Computed values

crystal & symmetry & case & method & on-site magnetic moment μ of the outermost V atoms [μB] \\
\hline
(100)-oriented V$_{3}$Al surface & Pm$\bar{3}$n & top layer a half-occupied layer of V, then V$_{2}$Al & DFT-r2SCAN & 2.02 \\